Simulation summary

Q: What does DFT (r2SCAN) give for a (0001) slab of VRh3 (space group P6_3/mmc) (12.8 Å thick film)?
A: The surface energy per unit area is 2.5 J m⁻².

Q: What does rVV10 give for a neutral Te monovacancy (site 1 of 7) in WMo3STe7 (space group Cm) (24-atom simulation cell, with respect to the elemental phases)?
A: The defect formation energy is 2.5 eV.